Simulation summary

At the PBEsol level, tetragonal Mn2NiPd (space group P4/mmm) shows a net magnetic moment of 0.00 μB per atom.